Calculations on YIn (Cmcm, no. 63) with r2SCAN yield a real part of the relative permittivity at 633 nm of -0.12 and an imaginary part of the dielectric function at 633 nm of 11.
Calculations on La$_{4}$AgGa (P4/mcc, no. 124) with r2SCAN yield a real part of the relative permittivity at 633 nm of -13 and an imaginary part of the dielectric function at 633 nm of 21.
With r2SCAN, we obtain for Sc$_{4}$HfPt$_{5}$ (P4/mmm, no. 123) a real part of the relative permittivity at 633 nm of -6.7 and an imaginary part of the dielectric function at 633 nm of 7.1.
With r2SCAN, we obtain for MgCu$_{3}$Zn$_{9}$ (C2/m, no. 12) a real part of the relative permittivity at 633 nm of -27 and an imaginary part of the dielectric function at 633 nm of 25.
With r2SCAN, we obtain for Zr$_{3}$RhPt$_{2}$ZnIn$_{2}$ (Amm2, no. 38) a real part of the relative permittivity at 633 nm of 12 and an imaginary part of the dielectric function at 633 nm of 24.
Calculations on TiPd$_{6}$Cu$_{2}$ (C2/m, no. 12) with r2SCAN yield a real part of the relative permittivity at 633 nm of -11 and an imaginary part of the dielectric function at 633 nm of 28.
With r2SCAN, we obtain for Ru4Rh2Pt3 (C2/m) a real part of the relative permittivity at 633 nm of -33 and an imaginary part of the dielectric function at 633 nm of 40.
Calculations on MgAg2Zn (P4/mmm) with r2SCAN yield a real part of the relative permittivity at 633 nm of -15 and an imaginary part of the dielectric function at 633 nm of 15.
Calculations on CaNi$_{2}$Zn$_{3}$ (P6/mmm, no. 191) with r2SCAN yield a real part of the relative permittivity at 633 nm of -1.9 and an imaginary part of the dielectric function at 633 nm of 13.
With r2SCAN+rVV10, we obtain for Y$_{8}$Ge$_{3}$Te$_{4}$Se (R-3m, no. 166) a real part of the relative permittivity at 633 nm of 6.7 and an imaginary part of the dielectric function at 633 nm of 10.
Calculations on Mo$_{5}$Pt$_{3}$ (Cmmm, no. 65) with r2SCAN yield a real part of the relative permittivity at 633 nm of -6.9 and an imaginary part of the dielectric function at 633 nm of 34.
With r2SCAN, we obtain for Ti$_{4}$IrC$_{2}$ (Cmcm, no. 63) a real part of the relative permittivity at 633 nm of 2.6 and an imaginary part of the dielectric function at 633 nm of 19.
Calculations on Hf$_{6}$GeSb$_{2}$ (P-62m, no. 189) with r2SCAN yield a real part of the relative permittivity at 633 nm of -0.94 and an imaginary part of the dielectric function at 633 nm of 32.
With r2SCAN, we obtain for LiTb$_{5}$Sn$_{3}$ (P6$_{3}$/mcm, no. 193) a real part of the relative permittivity at 633 nm of 2.5 and an imaginary part of the dielectric function at 633 nm of 16.
Calculations on Sr3Al2Si4 (C2/m) with r2SCAN yield a real part of the relative permittivity at 633 nm of 15 and an imaginary part of the dielectric function at 633 nm of 17.
Calculations on ScHf$_{2}$Zr$_{7}$ (Immm, no. 71) with r2SCAN yield a real part of the relative permittivity at 633 nm of -0.95 and an imaginary part of the dielectric function at 633 nm of 24.